DFT results

DFT-PBEsol gives a neutral Pt-on-Ru antisite in Ru2CoPtAl4 [Cmmm] (32-atom cell, from the pure elements) a formation energy E_f of -1.01 eV.
DFT (LDA) predicts that YAlSi [P31m] has a density of states N(E) averaged over approximately EF ± 0.4 eV of 0.418 states/eV per atom.
DFT (r2SCAN) gives ordered Hf₀.₅Ti₁.₅GaSi₂ [Cm] a V/N of 15.4 Å^3/atom.
MVS predicts that VMo₂ (001) [I4/mmm] (18.4 Å film) has a work function Φ of 3.91 eV.